First-principles data

[r2SCAN+rVV10] hydroxylated monoclinic ZrO2(-111) surface bearing 4.5 bridging OH/nm², after 0.8 OH/nm² were substituted by F, 1.33 nm^2 surface supercell (remark: from a provisional projection): mean ICOHP of the intact back bonds to O before the modification (surface Zr bonded to 1 F of the added atoms) = -3.87 eV, mean ICOHP of the intact back bonds to O after the modification (surface Zr bonded to 1 F of the added atoms) = -3.74 eV
[r2SCAN+rVV10] InGaZnO4 (amorphous, initially bare) after HF adsorption to a surface coverage of 0.9 per square nanometer, 1.16 nm^2 surface supercell (remark: from a provisional projection; one patch of a glass that a learned potential made): mean ICOHP of the intact back bonds to O before the modification (surface In bonded to 1 F of the added atoms) = -4.69 eV, mean ICOHP of the intact back bonds to O after the modification (surface In bonded to 1 F of the added atoms) = -4.23 eV
[r2SCAN+rVV10] rearranged bare (010) surface of β-Ga2O3 after fluorine replaces 0.7 oxygen atoms per square nanometer in a ratio of 2 F to one O, 1.37 nm^2 surface supercell (remark: a rebuilt layer, which a real surface needn't reach; from a provisional projection): mean ICOHP of the intact back bonds to O before the modification (surface Ga bonded to 1 F of the added atoms) = -4.80 eV, mean ICOHP of the intact back bonds to O after the modification (surface Ga bonded to 1 F of the added atoms) = -5.28 eV
[r2SCAN+rVV10] hydroxylated anatase TiO2(001), with 4.7 terminal OH per nm², after adsorbing 1.6 HF per nm², 1.28 nm² cell (remark: a rebuilt layer, which a real surface needn't reach; from a provisional projection): mean ICOHP of the intact back bonds to O before the modification (surface Ti bonded to 1 F of the added atoms) = -4.98 eV, mean ICOHP of the intact back bonds to O after the modification (surface Ti bonded to 1 F of the added atoms) = -4.59 eV
[r2SCAN+rVV10] structurally rearranged OH-functionalized amorphous SiO2 that has adsorbed 1.4 HF molecules per square nanometer, 1.45 nm^2 surface supercell (remark: a rebuilt layer, which a real surface needn't reach; from a provisional projection; one patch of a glass that a learned potential made): mean ICOHP of the intact back bonds to O before the modification (surface Si bonded to 1 F of the added atoms) = -8.90 eV, mean ICOHP of the intact back bonds to O after the modification (surface Si bonded to 1 F of the added atoms) = -9.11 eV
[r2SCAN+rVV10] hydroxylated monoclinic HfO2(001), with 7.6 bridging OH per nm², after replacing 5.7 OH per nm² by F, 1.05 nm² cell (remark: from a provisional projection): mean ICOHP of the intact back bonds to O before the modification (surface Hf bonded to 1 F of the added atoms) = -4.76 eV, mean ICOHP of the intact back bonds to O after the modification (surface Hf bonded to 1 F of the added atoms) = -4.78 eV